[DFT-HSE06] ordered GeSe0.25S0.75 in P-1, Na interstitial defect, atomically ordered alloy (remark: the guest may have taken a host atom's site; this charge state isn't settled): distance between Na and its nearest neighbor S in the -1 charge state = 2.72 Å